Computed values

Calculations on Li6CdIn (Amm2) with DFT (r2SCAN) yield a spectral extent of optical hyperbolicity of 0.00 eV and an avg. Im ε_inter for λ from 800 to 2500 nm of 37.
Calculations on BaCaPt2Ga4 (Amm2) with DFT (r2SCAN) yield a spectral extent of optical hyperbolicity of 0.00 eV and an avg. Im ε_inter for λ from 800 to 2500 nm of 33.
With DFT (r2SCAN), we obtain for orthorhombic SrYPd2Al4 (Amm2, no. 38) a spectral extent of optical hyperbolicity of 0.00 eV and an avg. Im ε_inter for λ from 800 to 2500 nm of 31.
With DFT (r2SCAN), we obtain for tetragonal YPdAu (I4mm, no. 107) a spectral extent of optical hyperbolicity of 0.00 eV and an avg. Im ε_inter for λ from 800 to 2500 nm of 24.
Calculations on tetragonal TbFe2B2 (I4/mmm, no. 139) with DFT (r2SCAN) yield a spectral extent of optical hyperbolicity of 0.00 eV and an avg. Im ε_inter for λ from 800 to 2500 nm of 31.
Calculations on orthorhombic YGa4 (Imma, no. 74) with DFT (r2SCAN) yield a spectral extent of optical hyperbolicity of 0.00 eV and an avg. Im ε_inter for λ from 800 to 2500 nm of 68.
With DFT (r2SCAN), we obtain for tetragonal Sr2IrPt3Sn4 (P-4m2, no. 115) a spectral extent of optical hyperbolicity of 0.00 eV and an avg. Im ε_inter for λ from 800 to 2500 nm of 36.
Calculations on NiPd4In5 (P4/mmm) with DFT (r2SCAN) yield a spectral extent of optical hyperbolicity of 0.00 eV and an avg. Im ε_inter for λ from 800 to 2500 nm of 3.6.
Calculations on LaAg6Sn6 (Immm) with DFT (r2SCAN) yield a spectral extent of optical hyperbolicity of 0.00 eV and an avg. Im ε_inter for λ from 800 to 2500 nm of 50.
With DFT (r2SCAN), we obtain for tetragonal Li4RhPdCd2 (P-4m2, no. 115) a spectral extent of optical hyperbolicity of 0.00 eV and an avg. Im ε_inter for λ from 800 to 2500 nm of 41.
With DFT (r2SCAN), we obtain for orthorhombic Zr3AuC (Cmcm, no. 63) a spectral extent of optical hyperbolicity of 0.00 eV and an avg. Im ε_inter for λ from 800 to 2500 nm of 34.
Calculations on SnBi2 (C2/m) with r2SCAN+rVV10 yield a spectral extent of optical hyperbolicity of 0.00 eV and an avg. Im ε_inter for λ from 800 to 2500 nm of 63.
Calculations on monoclinic ordered Li3Mg1.5Zn0.5 (P21/m, no. 11) with DFT (r2SCAN) yield a spectral extent of optical hyperbolicity of 0.00 eV and an avg. Im ε_inter for λ from 800 to 2500 nm of 19.
With DFT (r2SCAN), we obtain for Ni2ZnB (C2/m) a spectral extent of optical hyperbolicity of 0.00 eV and an avg. Im ε_inter for λ from 800 to 2500 nm of 33.
With DFT (r2SCAN), we obtain for rhombohedral YMg2CuAu4 (R-3m, no. 166) a spectral extent of optical hyperbolicity of 0.00 eV and an avg. Im ε_inter for λ from 800 to 2500 nm of 42.
With DFT (r2SCAN), we obtain for orthorhombic Y4Ni3Zn (Pmm2, no. 25) a spectral extent of optical hyperbolicity of 0.00 eV and an avg. Im ε_inter for λ from 800 to 2500 nm of 41.